First-principles data

| Crystal | Space group | Method | Result |
|---|---|---|---|
| BaYMg₄ | F-43m | r²SCAN | shortest Mg–Mg distance 3.12 Å; Y–Mg nearest-neighbor distance 3.69 Å; Ba–Mg nearest-neighbor distance 3.70 Å |
| Y₅PdZn₄ | P4/mmm | r²SCAN | Y–Pd nearest-neighbor distance 3.04 Å; Y–Zn nearest-neighbor distance 3.06 Å |
| Y₂RhGeSi | C2/m | r²SCAN | shortest Si–Si distance 2.45 Å; Rh–Si nearest-neighbor distance 2.46 Å; Rh–Ge nearest-neighbor distance 2.50 Å; Y–Ge nearest-neighbor distance 3.00 Å; Y–Si nearest-neighbor distance 3.00 Å |
| Ca₂Mg₂Cu | Ibam | r²SCAN | Mg–Cu nearest-neighbor distance 2.74 Å; Ca–Cu nearest-neighbor distance 3.04 Å |
| Rb₂BaHgCl₆ | P2₁/c | r2SCAN+rVV10 | Hg–Cl nearest-neighbor distance 2.65 Å; Ba–Cl nearest-neighbor distance 3.01 Å; Rb–Cl nearest-neighbor distance 3.25 Å |
| ScHf₂Co₉ | R-3m | r²SCAN | shortest Co–Co distance 2.39 Å; Hf–Co nearest-neighbor distance 2.76 Å; Sc–Co nearest-neighbor distance 2.78 Å |
| Sr₄AsSe₂Cl | I4/mmm | r2SCAN+rVV10 | Sr–As nearest-neighbor distance 3.00 Å; Sr–Cl nearest-neighbor distance 3.10 Å; Sr–Se nearest-neighbor distance 3.11 Å |
| Y₄CoAu | P-1 | r²SCAN | Y–Co nearest-neighbor distance 2.77 Å; Y–Au nearest-neighbor distance 2.96 Å |
| Zr₄Al₂CN | P-3m1 | r²SCAN | Zr–N nearest-neighbor distance 2.27 Å; Zr–C nearest-neighbor distance 2.29 Å; Zr–Al nearest-neighbor distance 3.00 Å |
| La2Ni4ZnSn3 | P-4m2 | r²SCAN | Ni–Sn nearest-neighbor distance 2.52 Å; Ni–Zn nearest-neighbor distance 2.52 Å; La–Ni nearest-neighbor distance 3.30 Å |
| Mg₂SbS | R-3m | r²SCAN | Mg–S nearest-neighbor distance 2.62 Å; Mg–Sb nearest-neighbor distance 2.96 Å |
| KCaPO₄ | Pnma | r²SCAN | P–O nearest-neighbor distance 1.53 Å; Ca–O nearest-neighbor distance 2.45 Å; K–O nearest-neighbor distance 2.53 Å |
| TlCeGeS₄ | P-1 | r2SCAN+rVV10 | Ge–S nearest-neighbor distance 2.18 Å; Ce–S nearest-neighbor distance 2.87 Å; Tl–S nearest-neighbor distance 3.18 Å |
| CsAuO | I4/mmm | r2SCAN+rVV10 | Au–O nearest-neighbor distance 2.03 Å; Cs–O nearest-neighbor distance 2.99 Å |
| Nd₂(SO₄)₃ | C2/c | r²SCAN | S–O nearest-neighbor distance 1.45 Å; Nd–O nearest-neighbor distance 2.38 Å |
| TiRuIrGa | F-43m | r²SCAN | Ru–Ga nearest-neighbor distance 2.63 Å; Ti–Ir nearest-neighbor distance 2.63 Å; Ti–Ru nearest-neighbor distance 2.63 Å |